First-principles data

## Zr2BiSb (R3m), -0.75% uniaxial strain along [0001]
HSE06 results
calculated VBM–CBM gap: 0.00 eV

## InSbGeSe4 (R3m)
HSE06 results
calculated VBM–CBM gap: 0.93 eV

## MgZnSSe (Pmm2), +2% biaxial strain in the (001) plane, other dimensions held
AM05 results
calculated VBM–CBM gap: 1.94 eV

## Y3ScO6 (R-3)
SG4 results
calculated VBM–CBM gap: 4.56 eV